Simulation summary

Formula & Symmetry & System & Method & Remark & Result \\
\hline
Fe5Al3 & Im-3m & Si substituting for Al, 1 in 12 & AM05 & - & DOS within ~0.4 eV of E$_{F}$ 1.016 states/eV per atom; spin polarisation near the Fermi level -24.16 %; total spin moment per cell 16.55 Bohr magnetons; largest local magnetic moment (spin contribution) 2.168 Bohr magnetons \\
Pb$_{3}$Cd$_{3}$S$_{5}$Se & #1 & neutral Cd antisite on the Pb site (CdPb) (site 2 of 3), 24-atom cell, chemical potentials of the pure elements & LDA & doubtful: it includes the strain energy of another functional's geometry & defect formation enthalpy ΔH$_{f}$ 0.28 eV \\